Simulation summary

crystal	system	functional	bond length from Mo to the ligand's phenolic O [Å]	bond length from Mo to the ligand's carboxyl O [Å]	shortest bond length from Mo to oxo [Å]	longest bond length from Mo to oxo [Å]	bond length from Mo to water [Å]
[MoO3(C7H4O3)(H2O)]2- in aqueous media	distorted octahedral, singlet, ligand bound by 1 carboxyl O and 1 phenolic O; ligand, in any protonation state: salicylate	B3LYP-D4/C-PCM with no outer waters	2.077	2.193	1.742	1.754	2.548